Calculated properties

We ran r2SCAN+rVV10 shifted to the HSE06 gap on Fr₂Tl₃Br₅ (C2/m) and found that its onset of direct absorption at 1 per μm is 3.72 eV, its calculated onset above band gap is 0.12 eV, its onset of direct absorption at 10 per μm is 4.30 eV, its direct absorption at 589 nm is 0.00 per μm and its efficiency of an ideal solar cell 0.5 μm thick by direct absorption is 0.5 %.

We ran r2SCAN shifted to the HSE06 gap on AlAsO4 (C2221) and found that its onset of direct absorption at 1 per μm is 7.18 eV, its calculated onset above band gap is 0.95 eV, its onset of direct absorption at 10 per μm is 7.49 eV, its direct absorption at 589 nm is 0.00 per μm and its efficiency of an ideal solar cell 0.5 μm thick by direct absorption is 0.0 %.

We ran r2SCAN+U shifted to the HSE06 gap on NaMn2MoF8 (Cmmm) and found that its onset of direct absorption at 1 per μm is 5.48 eV, its calculated onset above band gap is 1.06 eV, its onset of direct absorption at 10 per μm is 5.78 eV, its direct absorption at 589 nm is 0.00 per μm and its efficiency of an ideal solar cell 0.5 μm thick by direct absorption is 0.0 %.

We ran r2SCAN+U shifted to the HSE06 gap on Sr₃CaNi₂W₂O₁₂ (P1) and found that its onset of direct absorption at 1 per μm is 4.56 eV, its calculated onset above band gap is 0.16 eV, its onset of direct absorption at 10 per μm is 4.65 eV, its direct absorption at 589 nm is 0.00 per μm and its efficiency of an ideal solar cell 0.5 μm thick by direct absorption is 0.0 %.

When PbAl₂(SeO₃)₄ (P1) is calculated with r2SCAN shifted to the HSE06 gap + spin-orbit coupling, the onset of direct absorption at 1 per μm is 4.91 eV, the calculated onset above band gap is 0.05 eV, the onset of direct absorption at 10 per μm is 5.09 eV, the direct absorption at 589 nm is 0.00 per μm and the efficiency of an ideal solar cell 0.5 μm thick by direct absorption is 0.0 %.

When C₆H₄Br₂ClN (P2₁/c) is calculated with r2SCAN+rVV10 shifted to the HSE06 gap, the onset of direct absorption at 1 per μm is 4.28 eV, the calculated onset above band gap is 0.18 eV, the onset of direct absorption at 10 per μm is 4.42 eV, the direct absorption at 589 nm is 0.00 per μm and the efficiency of an ideal solar cell 0.5 μm thick by direct absorption is 0.0 %.

We ran r2SCAN shifted to the HSE06 gap on K₄GeO₄ (P-1) and found that its onset of direct absorption at 1 per μm is 5.02 eV, its calculated onset above band gap is 0.48 eV, its onset of direct absorption at 10 per μm is 5.55 eV, its direct absorption at 589 nm is 0.00 per μm and its efficiency of an ideal solar cell 0.5 μm thick by direct absorption is 0.0 %.

When CdSeO3 (P21/c) is calculated with r2SCAN shifted to the HSE06 gap, the onset of direct absorption at 1 per μm is 5.23 eV, the calculated onset above band gap is 0.10 eV, the onset of direct absorption at 10 per μm is 5.63 eV, the direct absorption at 589 nm is 0.00 per μm and the efficiency of an ideal solar cell 0.5 μm thick by direct absorption is 0.0 %.

We ran r2SCAN shifted to the HSE06 gap on La(CN₂)F (Cmcm) and found that its onset of direct absorption at 1 per μm is 4.72 eV, its calculated onset above band gap is 0.77 eV, its onset of direct absorption at 10 per μm is 5.06 eV, its direct absorption at 589 nm is 0.00 per μm and its efficiency of an ideal solar cell 0.5 μm thick by direct absorption is 0.0 %.

When BiInF₄ (I4₁/amd) is calculated with r2SCAN shifted to the HSE06 gap, the onset of direct absorption at 1 per μm is 3.14 eV, the calculated onset above band gap is 0.16 eV, the onset of direct absorption at 10 per μm is 3.74 eV, the direct absorption at 589 nm is 0.00 per μm and the efficiency of an ideal solar cell 0.5 μm thick by direct absorption is 3.0 %.

When CaAlCmO₄ (I4mm) is calculated with r2SCAN shifted to the HSE06 gap, the onset of direct absorption at 1 per μm is 5.02 eV, the calculated onset above band gap is 0.26 eV, the onset of direct absorption at 10 per μm is 5.65 eV, the direct absorption at 589 nm is 0.00 per μm and the efficiency of an ideal solar cell 0.5 μm thick by direct absorption is 0.0 %.

When RbZn₂(BO₃)Br₂ (R32) is calculated with r2SCAN shifted to the HSE06 gap, the onset of direct absorption at 1 per μm is 5.39 eV, the calculated onset above band gap is 0.02 eV, the onset of direct absorption at 10 per μm is 6.13 eV, the direct absorption at 589 nm is 0.00 per μm and the efficiency of an ideal solar cell 0.5 μm thick by direct absorption is 0.0 %.